Li2Y3CoC3 (P42/mmc), (001) surface by PET-MAD, on structures that it relaxed and DFT didn't (remark: on (001), next to C, Li and Y) -> activation energy for dissociative chemisorption of N<sub>2</sub>(g) (ML potential energies and geometries) 0.47 eV, machine-learned force field (MLFF) energy of side-by-side N<sub>2</sub> dissociation products at MLFF-optimized geometries -1.30 eV